La5Ga2 (space group #72)
functional: HSE12s
D(E) averaged from about 0.4 eV below to about 0.4 eV above E_F: 0.925 states/eV per atom

zinc-blende BeS (space group F-43m), Co substituting for Be, 1 in 27
functional: PBEsol+SOC
computed energy separation between the highest filled and lowest empty states: 0.893 eV